Computed values

[HSE06] D019 Co3W, +2.4% biaxial strain in the (0001) plane, other dimensions held (remark: doubtful): energy relative to the unstrained structure = 8.783 meV per atom, average in-plane stress (tensile positive) = 1.476 GPa
[PBEsol] Al2GaIn5Sb8 (space group Cm), +1% biaxial strain in the (001) plane (remark: doubtful): energy relative to the unstrained structure = 2.340 meV per atom
[vdW-DF-cx] SrO2 (space group C2/c), +1.5% shear strain between [010] and [001]: energy relative to the unstrained structure = 0.330 meV per atom, shear stress σs = 0.484 GPa
[SevenNet-l3i5 (machine-learned potential)] brownmillerite-type In2Sr2O5, -0.8% biaxial strain in the (100) plane: energy relative to the unstrained structure = 0.957 meV per atom, average in-plane stress (tensile positive) = -1.191 GPa
[PET-OMat-S (machine-learned potential)] Ga2Gd (space group P6/mmm), +3% uniaxial strain along [1-100]: energy relative to the unstrained structure = 7.661 meV per atom, axial stress under uniaxial loading (tensile positive) = 3.341 GPa
[MACE-MPA-0 (machine-learned potential)] CoZrGe (space group Pnma), -0.5% biaxial strain in the (001) plane: energy relative to the unstrained structure = 0.590 meV per atom, average in-plane stress (tensile positive) = -1.214 GPa
[LDA] 3R graphite (C), -1.5% uniaxial strain along [11-20]: energy relative to the unstrained structure = 7.593 meV per atom, axial stress under uniaxial loading (tensile positive) = -16.95 GPa
[PET-MAD-S 1.6 (machine-learned potential)] Cu2MgSiSSe3 (space group Cm), +1.6% biaxial strain in the (001) plane: energy relative to the unstrained structure = 2.330 meV per atom, average in-plane stress (tensile positive) = 1.089 GPa
[r2SCAN] GaInSb2 (space group P4/mmm), +1% uniaxial strain along [110] (remark: doubtful: the k-mesh, or the interpolation on it, may be too coarse): energy relative to the unstrained structure = 0.937 meV per atom, axial stress under uniaxial loading (tensile positive) = 1.032 GPa
[r2SCAN] In6AuNiCoPd (space group Pm), +3% biaxial strain in the (001) plane (remark: doubtful): energy relative to the unstrained structure = 17.71 meV per atom
[PET-OMAD-S (machine-learned potential)] Cu2Pd3W (space group P4/mmm), -2% biaxial strain in the (001) plane: energy relative to the unstrained structure = 6.999 meV per atom, average in-plane stress (tensile positive) = -4.267 GPa
[MACE-MPA-0 (machine-learned potential)] Bi3Ga3Au4 (space group P3m1), -1% biaxial strain in the (0001) plane: energy relative to the unstrained structure = 0.712 meV per atom, average in-plane stress (tensile positive) = -0.464 GPa
[GFN1-xTB (tight binding)] V2Ti2CN3 (space group Cmmm), +1.2% uniaxial strain along [001]: energy relative to the unstrained structure = 1.013 meV per atom, axial stress under uniaxial loading (tensile positive) = 3.095 GPa
[PET-MAD-S 1.6 (machine-learned potential)] Pt4ZrHfSc2La2 (space group C222), +6.75% shear strain between [100] and [001]: energy relative to the unstrained structure = 11.26 meV per atom, shear stress σs = 2.326 GPa
[r²SCAN+D3(BJ)] cinnabar (HgS) (space group P3221), -0.75% biaxial strain in the (11-20) plane: energy relative to the unstrained structure = 0.500 meV per atom, average in-plane stress (tensile positive) = -0.399 GPa
[CHGNet 0.3.0 (machine-learned potential)] rhombohedral double perovskite TaBiBa2O6, +2.4% shear strain between [1-100] and [0001]: energy relative to the unstrained structure = 0.185 meV per atom, shear stress σs = 0.557 GPa
[PET-OMat-S (machine-learned potential)] Heusler AlCo2Nb (space group Fm-3m), -1.5% uniaxial strain along [001], other dimensions held: energy relative to the unstrained structure = 2.806 meV per atom, axial stress under uniaxial loading (tensile positive) = -4.555 GPa
[PET-MAD-S 1.6 (machine-learned potential)] Al3GaSc3N7 (space group R3m), +2% uniaxial strain along [1-100]: energy relative to the unstrained structure = 4.545 meV per atom, axial stress under uniaxial loading (tensile positive) = 7.263 GPa
[WC] Mg3Hg2STe4 (space group R3m), +1% uniaxial strain along [1-100]: energy relative to the unstrained structure = 0.355 meV per atom, axial stress under uniaxial loading (tensile positive) = 0.373 GPa
[PET-OMat-S (machine-learned potential)] WVTa2N4 (space group P3m1), -3.6% biaxial strain in the (0001) plane: energy relative to the unstrained structure = 65.48 meV per atom, average in-plane stress (tensile positive) = -30.44 GPa
[MACE-MPA-0 (machine-learned potential)] 1T-PdTe2, +2.25% shear strain between [0001] and [1-100]: energy relative to the unstrained structure = 0.686 meV per atom, shear stress σs = 0.366 GPa
[PET-OMat-S (machine-learned potential)] GaNa3I4 (space group I4/mmm), +3% uniaxial strain along [110]: energy relative to the unstrained structure = 1.785 meV per atom, axial stress under uniaxial loading (tensile positive) = 0.530 GPa
[r2SCAN] Cu2CdSnTe4 (space group I-42m), +1.2% biaxial strain in the (110) plane: energy relative to the unstrained structure = 2.302 meV per atom, average in-plane stress (tensile positive) = 1.043 GPa
[PET-OMAD-S+D3(BJ) (machine-learned potential)] AlAgS2 (space group Pna2_1), +1.5% uniaxial strain along [001]: energy relative to the unstrained structure = 0.978 meV per atom, axial stress under uniaxial loading (tensile positive) = 1.162 GPa
[PET-MAD-S 1.6 (machine-learned potential)] Y2Ir6B (space group Fm-3m), +2% biaxial strain in the (001) plane: energy relative to the unstrained structure = 13.96 meV per atom, average in-plane stress (tensile positive) = 6.893 GPa
[PET-MAD-S 1.6+D3(BJ) (machine-learned potential)] W4S4Te3Se (space group Cm), -0.8% uniaxial strain along [010]: energy relative to the unstrained structure = 0.725 meV per atom, axial stress under uniaxial loading (tensile positive) = -1.402 GPa
[PET-MAD-S 1.6 (machine-learned potential)] PbZr2P (space group P6_3/mmc), -1.5% biaxial strain in the (10-10) plane: energy relative to the unstrained structure = 4.535 meV per atom, average in-plane stress (tensile positive) = -2.078 GPa
[r2SCAN] orthorhombic W3In2O12, +3% biaxial strain in the (001) plane, other dimensions held: energy relative to the unstrained structure = 8.890 meV per atom, average in-plane stress (tensile positive) = 2.723 GPa
[PET-MAD-S 1.6+D3(BJ) (machine-learned potential)] chalcopyrite CuBSe2 (space group I-42d), -4.5% biaxial strain in the (001) plane, other dimensions held: energy relative to the unstrained structure = 52.44 meV per atom, average in-plane stress (tensile positive) = -12.69 GPa
[PET-OMat-S (machine-learned potential)] Zn4Ag3CuLi (space group Imm2), +1.5% biaxial strain in the (010) plane: energy relative to the unstrained structure = 2.685 meV per atom, average in-plane stress (tensile positive) = 1.856 GPa
[PBEsol] Hg3CdS4 (space group R3m), +2.4% uniaxial strain along [11-20], other dimensions held: energy relative to the unstrained structure = 3.721 meV per atom, axial stress under uniaxial loading (tensile positive) = 2.080 GPa
[PET-MAD-S 1.6 (machine-learned potential)] PdZr2Si2 (space group Immm), +3% uniaxial strain along [010], other dimensions held: energy relative to the unstrained structure = 9.858 meV per atom, axial stress under uniaxial loading (tensile positive) = 6.093 GPa